Simulation summary

With PBEsol on HSE06 geometries, we obtain for interstitial Rh in 4H-SiC (space group P63mc) (4H polytype, charge +2, spin 1/2, about Cs symmetry, nucleus: C with 4 Si at 1.86 to 2.01 Å and 1 Rh at 2.22 Å, 2.22 Å from the atom with the most spin) a ¹³C Fermi contact term a of 37.8 MHz, an anisotropic ¹³C HFC A_aniso (A∥ = A_iso + 2A_aniso) of 6.75 MHz and a ∫(ρ↑ − ρ↓) dV over the atom's Voronoi cell of 0.072 electrons.